H at an interstitial site in amorphous In-Ga-Zn oxide (In:Ga:Zn = 2:1:3 at. ratio), S3 (162-atom structural model) by HSE06 + transition-state theory with r2SCAN prefactors (remark: a learned potential made the glass; the activation energy is too high, to judge by measurements) -> log10 of the defect's diffusivity in cm²/s (charge +1, at 100 °C) -16.5, log10 of the defect's diffusivity in cm²/s (charge +1, at 200 °C) -13.2, log10 of the defect's diffusivity in cm²/s (charge +1, at 300 °C) -11.1, log10 of the defect's diffusivity in cm²/s (charge +1, at 400 °C) -9.6
H at an interstitial site in amorphous In-Ga-Zn oxide (In:Ga:Zn = 1:3:6 at. ratio), S7 (154-atom structural model) by HSE06 (relaxed in HSE06) + transition-state theory with r2SCAN prefactors (remark: a learned potential made the glass; the activation energy is too high, to judge by measurements) -> log10 of the defect's diffusivity in cm²/s (charge +1, at 100 °C) -15.7, log10 of the defect's diffusivity in cm²/s (charge +1, at 200 °C) -12.6, log10 of the defect's diffusivity in cm²/s (charge +1, at 300 °C) -10.6, log10 of the defect's diffusivity in cm²/s (charge +1, at 400 °C) -9.3
interstitial H in amorphous Ga2O3, 180-atom sample no. 7 by r2SCAN + transition-state theory (remark: a learned potential made the glass; the activation energy is too high, to judge by measurements) -> log10 of the defect's diffusivity in cm²/s (charge +1, at 100 °C) -16.6, log10 of the defect's diffusivity in cm²/s (charge +1, at 200 °C) -13.5, log10 of the defect's diffusivity in cm²/s (charge +1, at 300 °C) -11.5
interstitial H in amorphous Ga-Zn oxide (Ga:Zn = 1:1), 162-atom sample no. 5 by HSE06 + transition-state theory with r2SCAN prefactors (remark: a learned potential made the glass; the activation energy is too high, to judge by measurements) -> log10 of the defect's diffusivity in cm²/s (charge +1, at 100 °C) -15.0, log10 of the defect's diffusivity in cm²/s (charge +1, at 200 °C) -12.2
interstitial hydrogen in amorphous SnO2, S3 (156-atom structural model) by DD-PBE0 + transition-state theory with r2SCAN prefactors (remark: a learned potential made the glass; the activation energy is too high, to judge by measurements on In-Ga-Zn oxides) -> log10 of the defect's diffusivity in cm²/s (charge +1, at 100 °C) -17.5, log10 of the defect's diffusivity in cm²/s (charge +1, at 200 °C) -14.3, log10 of the defect's diffusivity in cm²/s (charge +1, at 300 °C) -12.3, log10 of the defect's diffusivity in cm²/s (charge +1, at 400 °C) -10.8
V_O in amorphous In-Ga-O (In:Ga = 1:5 at. ratio), S3 (180-atom structural model) by DD-PBE0 + transition-state theory with r2SCAN prefactors (remark: a learned potential made the glass; not checked against measurements; corrected for the glass's own relaxation) -> log10 of the defect's diffusivity in cm²/s (at 300 °C, Fermi level at the conduction band minimum, with trapping at charge 0) -24.2, log10 of the defect's diffusivity in cm²/s (at 400 °C, Fermi level at the conduction band minimum, with trapping at charge 0) -20.7
H at an interstitial site in amorphous In-W-Zn oxide (In:W:Zn = 3:1:2 at. ratio), mean value over samples by HSE06 + transition-state theory with r2SCAN prefactors (remark: a learned potential made the glass; the activation energy is too high, to judge by measurements on In-Ga-Zn oxides) -> log10 of the defect's diffusivity in cm²/s (charge +1, at 100 °C) -17.7, log10 of the defect's diffusivity in cm²/s (charge +1, at 200 °C) -14.3, log10 of the defect's diffusivity in cm²/s (charge +1, at 300 °C) -12.1, log10 of the defect's diffusivity in cm²/s (charge +1, at 400 °C) -10.6
H at an interstitial site in amorphous In-Sn-Zn oxide (In:Sn:Zn = 1:1:1 at. ratio), S3 (150-atom structural model) by HISS + transition-state theory with r2SCAN prefactors (remark: a learned potential made the glass; the activation energy is too high, to judge by measurements on In-Ga-Zn oxides) -> log10 of the defect's diffusivity in cm²/s (at 300 °C, Fermi level at the conduction band minimum, with trapping at charge -1) -12.7
interstitial H in amorphous In-Ga-Zn oxide (In:Ga:Zn = 5:1:3), mean over samples by HSE06 + transition-state theory with r2SCAN prefactors (remark: a learned potential made the glass; the activation energy is too high, to judge by measurements) -> log10 of the defect's diffusivity in cm²/s (charge +1, at 100 °C) -19.1, log10 of the defect's diffusivity in cm²/s (charge +1, at 200 °C) -15.3, log10 of the defect's diffusivity in cm²/s (charge +1, at 300 °C) -12.9
H at an interstitial site in amorphous In-Ga-Zn oxide (In:Ga:Zn = 1:1:2 at. ratio), mean value over samples by HSE06 (relaxed in HSE06) + transition-state theory with r2SCAN prefactors (remark: a learned potential made the glass; the activation energy is too high, to judge by measurements) -> log10 of the defect's diffusivity in cm²/s (at 100 °C, Fermi level at the conduction band minimum, with trapping at charge -1) -17.3, log10 of the defect's diffusivity in cm²/s (at 200 °C, Fermi level at the conduction band minimum, with trapping at charge -1) -14.0
interstitial H in amorphous In-Ge oxide (In:Ge = 5:1), mean over samples by HISS + transition-state theory with r2SCAN prefactors (remark: a learned potential made the glass; the activation energy is too high, to judge by measurements on In-Ga-Zn oxides) -> log10 of the defect's diffusivity in cm²/s (at 100 °C, Fermi level at the conduction band minimum, with trapping at charge -1) -17.6, log10 of the defect's diffusivity in cm²/s (at 200 °C, Fermi level at the conduction band minimum, with trapping at charge -1) -14.2, log10 of the defect's diffusivity in cm²/s (at 300 °C, Fermi level at the conduction band minimum, with trapping at charge -1) -12.0, log10 of the defect's diffusivity in cm²/s (at 400 °C, Fermi level at the conduction band minimum, with trapping at charge -1) -10.5
interstitial H in amorphous In2O3 (in cells of 150 atoms), mean over samples by HSE06 + transition-state theory with r2SCAN prefactors (remark: a learned potential made the glass; the activation energy is too high, to judge by measurements on In-Ga-Zn oxides) -> log10 of the defect's diffusivity in cm²/s (charge +1, at 100 °C) -18.5, log10 of the defect's diffusivity in cm²/s (charge +1, at 200 °C) -14.8, log10 of the defect's diffusivity in cm²/s (charge +1, at 300 °C) -12.5, log10 of the defect's diffusivity in cm²/s (charge +1, at 400 °C) -10.8
H interstitial defect in amorphous InGaZnO4, cooling rate = 3 K/ps, mean value over samples by HSE06 + transition-state theory with r2SCAN prefactors (remark: a learned potential made the glass; the activation energy is too high, to judge by measurements) -> log10 of the defect's diffusivity in cm²/s (at 100 °C, Fermi level at the conduction band minimum, with trapping at charge -1) -17.4, log10 of the defect's diffusivity in cm²/s (at 200 °C, Fermi level at the conduction band minimum, with trapping at charge -1) -14.0
H at an interstitial site in amorphous In-Ga-Zn oxide (In:Ga:Zn = 3:1:1 at. ratio), mean value over samples by HSE06 + transition-state theory with r2SCAN prefactors (remark: a learned potential made the glass; the activation energy is too high, to judge by measurements) -> log10 of the defect's diffusivity in cm²/s (charge +1, at 100 °C) -18.0, log10 of the defect's diffusivity in cm²/s (charge +1, at 200 °C) -14.5
vacant O site in amorphous In–Ga–Zn oxide (In:Ga:Zn = 2:3:1), mean value over samples by HISS + transition-state theory with r2SCAN prefactors (remark: a learned potential made the glass; not checked against measurements) -> log10 of the defect's diffusivity in cm²/s (charge +2, at 100 °C) -23.6
V_O in amorphous In-Ga-O (In:Ga = 1:2 at. ratio), S4 (180-atom structural model) by r2SCAN + transition-state theory (remark: a learned potential made the glass; not checked against measurements; corrected for the glass's own relaxation) -> log10 of the defect's diffusivity in cm²/s (at 100 °C, Fermi level at the conduction band minimum, with trapping at charge 0) -17.0